Computed values

| crystal | space group | system | theory | remark | result |
|---|---|---|---|---|---|
| bare Co(0001) | - | O atom (bonded to H and C) of intact adsorbed EtCOOH, coverage 1.19 per nm² | PBEsol ΔSCF on r2SCAN+rVV10 geometries | its lab check passed, but had no case like this | core-level O 1s binding energy (from the Fermi level, calibrated to one measured line) 533.54 eV |
| cubic aluminum arsenide | F-43m | under a constant hydrostatic pressure of 4 GPa, in shear on (111) along [11-2], other stresses relaxed, stress and strain counted from the hydrostatic state | DFT-r2SCAN | - | true shear stress (at 42% shear strain) 5.79 GPa; true shear stress (at 45.5% shear strain) 5.58 GPa |
| the aqueous cleavage of the Si-N bond of SiF2-NH in the ring SiF2NH(SiH2NH) (a cluster model of silicon nitride) by H3PO4 | - | 3 further explicit waters, etchant at 1 mol/L, associative path | ωB97M-V/SMD//B3LYP-D4 | this method missed its lab check; no saddle was found, so a constrained structure stands in for it | Gibbs energy of the first transition state relative to the separated reactants (Si-O forms, 25 °C) 34.3 kJ/mol |
| Si-N bond-breaking reaction in wet etching of silicon nitride (modeled as a Si(NH2)(OH)2-NHSiH3 cluster) by aqueous HF2⁻ with NH4⁺ | - | 3 further explicit waters, etchant at 1 mol/L, its parts already together, an alternative to the lowest path found, associative path | PBE0-D3(BJ)/SMD//B3LYP-D4 | this method missed its lab check; ωB97M-V's Si-N barriers are far below those from measured etch rates | Gibbs energy barrier at 25 °C (largest rise from the reactants or any minimum reached first) 59.2 kJ/mol |
| ZrO2(-111) (monoclinic, fluorinated, 18.0 F/nm²) | - | recoil ejection of ZrF from the surface, kick along the outward normal to the group ZrF as a whole, which has 3 Zr-O and 4 Zr-F bonds to the surface and whose Zr lies 1.80 Å below the highest atom, 1.33 nm² cell at 0 K | RPBE on r2SCAN geometries | not checked against measurements | frozen-atom removal energy (to take neutral ZrF far away with every atom frozen) 17.54 eV |
| Si(111):H (one H per top Si atom) after exchange of 7.8 H per nm² for Cl | - | one impact of a neutral 25 eV Ar atom, incident along the normal, on a line that passes 1.72 Å from Cl 2.1 Å above the top and 1.72 Å from Si at the top, slab at 0 K, depths below the host's highest atom, negative above it | r2SCAN molecular dynamics | one trajectory, not a mean | depth of the projectile (at 1.2 fs) -5.33 Å; depth of the projectile (at 7.1 fs) -4.68 Å; depth of the projectile (at 13 fs) -4.03 Å; depth of the projectile (at 19.1 fs) -3.39 Å; depth of the projectile (at 24.3 fs) -2.87 Å; depth of the projectile (at 25.7 fs) -2.75 Å |
| rhombohedral LaAlO3 | R-3c | N on O's site next to a vacancy of O, charge +3 | DFT-r2SCAN | - | Bader charge of O (one atom 3.5 Å from the defect's centre) -1.56 e; Bader charge of La (one atom 3.6 Å from the defect's centre) 2.15 e; Bader charge of O (one atom 3.7 Å from the defect's centre) -1.56 e; Bader charge of O (one atom 4.8 Å from the defect's centre) -1.57 e |
| amorphous InGaZnO4 of low density (4.75 g/cm³) | - | O atom (of those within 4 Å) whose 1s level changes most at an O vacancy (charge 0) | HSE06 ΔSCF on r2SCAN geometries | not checked against measurements; a learned potential made the glass; some sites aren't minima in HSE06; some sites include a lasting rearrangement of the glass | core-level O 1s binding-energy shift (relative to its element's mean in the defect-free film, mean over 32 sites) -0.20 eV; core-level O 1s binding-energy shift (relative to its element's mean in the defect-free film, lowest of 32 sites) -1.06 eV; core-level O 1s binding-energy shift (relative to its element's mean in the defect-free film, highest of 32 sites) 0.67 eV; scatter (1σ) of the core-level O 1s binding-energy shift (over 32 sites) 0.47 eV |
| wurtzite gallium nitride | P63mc | boron-manganese pair (B_Ga–Mn_Ga), charge -1, C1 symmetry, local vibrational mode: the 7th highest of 7, in a phonon gap | DFT-r2SCAN | - | share of the mode's kinetic energy (on an N 1.58 Å from the defect's B) 0.28; share of the mode's kinetic energy (on the defect's B) 0.21; share of the mode's kinetic energy (on an N 1.66 Å from the defect's B) 0.14; share of the mode's kinetic energy (on an N 1.69 Å from the defect's B) 0.10; share of the mode's kinetic energy (on an N 1.71 Å from the defect's B) 0.06; share of the mode's kinetic energy (on a nearby Mn) 0.04 |
| hydroxylated (-111) face of monoclinic-phase HfO2 bearing 2.3 terminal and 2.3 bridging OH groups per square nanometer | - | surface Hf atom (bonded to 7 O, and to Br of the adsorbate; 2.2 Å below the adsorbate-free surface's top heavy atom; one of 2 alike) beside intact adsorbed SiBr4, coverage 0.76 per nm² | PBEsol ΔSCF on r2SCAN+rVV10 geometries | its lab check passed, but had no case like this; partly dissociated, with a bond stretched by over 18%; at best metastable, as a reacted form is lower; less sure for a transition metal in a compound | core-level Hf 4f7/2 binding-energy shift (relative to the substrate's own line) 0.12 eV |
| amorphous Al2O3/amorphous InGaZnO4 heterostructure | - | O atom (bonded to 2 Al at 1.69 to 1.82 Å and 1 Ga at 1.84 Å; 3.2 Å from the defect's centre; 0.1 Å into the amorphous Al2O3 from the interface) at an O vacancy with added F (charge +1; 0.7 Å into the amorphous Al2O3 from the interface) in a stack | PBEsol ΔSCF on HSE06 geometries | atoms' shifts narrowly missed their lab check; one small model of the interface; includes a wider rearrangement of the stack | core-level O 1s binding-energy shift (relative to the mean line inside the amorphous Al2O3 without the defect) 0.08 eV; initial-state part of the O 1s shift (relative to the mean line inside the amorphous Al2O3 without the defect) 0.23 eV; final-state (screening) part of the O 1s shift (relative to the mean line inside the amorphous Al2O3 without the defect) -0.15 eV |
| amorphous In-Ga mixed oxide with a molar In-to-Ga ratio of 2:1 | - | O atom (bonded to 2 In and 1 Ga at 1.87 to 2.14 Å) (the lower in coupling of 2 such), defect-free, quenched sample 8 | HSE06 on r2SCAN geometries | such values missed their lab check; a learned potential made the glass | quadrupole coupling C_Q of ¹⁷O 3.47 MHz |
| hexagonal lanthanum oxide | P-3m1 | iron substituting for lanthanum, net spin 6 μB at charge +1 and 5 μB at charge 0 | HISS | the host also self-traps holes; such values missed their lab check | vertical emission energy if radiative (hole capture at charge 0) 0.11 eV; vertical photoionization energy (hole release from charge +1) 2.48 eV |
| tetragonal ordered In0.5Al0.5P | P-4m2 | fluorine substituting for phosphorus | DFT-r2SCAN | - | unpaired electrons (charge +2) 0.0; unpaired electrons (charge 0) 0.0; unpaired electrons (charge -1) 1; unpaired electrons (charge -2) 0.0; local moment on the F atom (charge -1, in its PAW sphere) 0.02 μB |
| Ni_i in a-SiBCN:H (8% H) | - | Fermi level at mid-gap | r2SCAN+rVV10 on r2SCAN geometries | not checked against measurements; the glass is a bond-switching model; the guest binds to a flaw of the glass in some cells | most stable charge state 0.00 e |
| In-Ga-Zn oxide (amorphous, 3:1:1 metal atomic ratio) | - | O atom (bonded to 4 In; 2.84 Å from the defect) at interstitial H (charge -1; as H on metal; nearest metals In at 1.8 Å, In at 2.2 Å, In at 2.8 Å, Ga at 3.6 Å and In at 3.6 Å) | HSE06 on r2SCAN geometries | such values missed their lab check; a learned potential made the glass; the structure isn't a minimum in HSE06; usually not the lowest form at this charge; includes a lasting rearrangement of the glass | quadrupole coupling C_Q of ¹⁷O 1.96 MHz |
| c-indium oxide | - | carbon-tungsten pair (C_O–W_In), charge +1, on the In site with 6 O at 2.13 to 2.23 Å, atom: W with 1 C at 1.82 Å and 5 O at 1.94 to 2.39 Å, part of the defect | HSE06 ΔSCF on r2SCAN geometries | such values missed their lab check, which had only other elements | core-level W 4f binding-energy shift (relative to W on In's site at charge +3) -2.89 eV |
| gaseous HfCp2(OH) | - | name: bis(cyclopentadienyl)(hydroxo)hafnium | binary-encounter-Bethe (BEB) theory on G0W0 levels//ωB97X-D3(BJ) | not checked against measurements | total electron-impact ionization cross section at 50 eV 30.8 Å²; total electron-impact ionization cross section at 70 eV 32.1 Å²; total electron-impact ionization cross section at 100 eV 30.9 Å²; total electron-impact ionization cross section at 200 eV 24.3 Å²; total electron-impact ionization cross section at 500 eV 14.2 Å²; total electron-impact ionization cross section at 1000 eV 8.57 Å² |
| bare Ge(001)-2×1 | - | band of the twist of BH2 bonded to two Ge (one mode per cell) at the reacting site after the step BH3(g) → BH2* + H* (at the two atoms of one dimer (bare Ge and bare Ge)), 2.6 nm² cell | rev-vdW-DF2 | not checked against measurements; other bonds also changed, which the equation doesn't show; the product may have lower forms | infrared intensity (per cell, field normal to the surface) 0.0 km/mol |
| V_O–N pair near the orthorhombic Hf0.5Zr0.5O2(100)/amorphous Al2O3 heterointerface | - | 0.7 Å into the amorphous Al2O3 from interface 1 | TASK | one site in one model; shallow levels aren't counted; the passivant doesn't stay bonded at the defect; the defect moves or rebonds away from this site; includes a wider rearrangement of the stack; a more oxidized form may be more stable | stable charge with the Fermi level at the VBM of orthorhombic Hf0.5Zr0.5O2 5 e; stable charge with the Fermi level at the CBM of orthorhombic Hf0.5Zr0.5O2 -1 e |
| O vacancy near the interface of Hf0.5Zr0.5O2 on SiO2 on Si(001) | - | 1.0 Å into the amorphous SiO2 from interface 4, the lower (001) face of Si against SiO2, at a site bonded to 2 Si | HISS | one site in one model; one charge is only metastable; not converged with the cell's size; the same calculation in HSE06 missed its lab check | transition level above valence band of Si (+2/0) -0.01 eV |
| SiH3Cl adsorbed on Ni/Si-terminated NiSi(111) precovered with 1.9 (Cp) per nm² | - | 1.54 nm² cell | r2SCAN+rVV10//rev-vdW-DF2 | the same calculation in rev-vdW-DF2 missed its lab check on clean surfaces; an adsorbed state may be short-lived; the clean surface's cell may differ in width; it binds differently on the clean surface | change in adsorption energy from the clean surface (positive if weaker) -0.27 eV |
| isolated W adatom on Cu(100) whose top layer contains Mg at a fraction of 1/4 | - | - | transition-state theory on RPBE with r2SCAN+rVV10's prefactor | not checked against measurements; the adatom is metastable, as it's lower once it enters or rearranges the surface; functionals disagree on its spin; the added element's arrangement is assumed | rate per path of hopping in the easiest direction (25 °C) 7.3 s⁻¹; rate per path of hopping in the easiest direction (100 °C) 1600 s⁻¹; rate per path of hopping in the easiest direction (250 °C) 720000 s⁻¹; rate per path of hopping in the easiest direction (400 °C) 2.2e+07 s⁻¹ |
| In-Ga-Zn oxide (amorphous, 4:2:3 metal atomic ratio) | - | In atom (bonded to 5 O and 1 H; to 5 O without the defect; 2.18 Å from the defect) at an O vacancy holding one H (charge -1; as H on metal; the missing O was bonded to 2 In and 1 Ga; nearest metals In at 1.8 Å, In at 1.8 Å, Ga at 2.1 Å, In at 3.1 Å and Ga at 3.2 Å) | DFT-r2SCAN | not checked against measurements; a learned potential made the glass; it may ionize in a larger cell; metals trap two of the electrons, and in HSE06 such forms are almost never as stable as charge +1; without the cell's charged background, about 0.2 eV higher per unit of positive charge; with the core hole its sign may differ | initial-state In 1s binding-energy shift (relative to its element's mean in the defect-free film) 0.15 eV; initial-state In 1s binding-energy shift (relative to the same atom without the defect) -0.02 eV |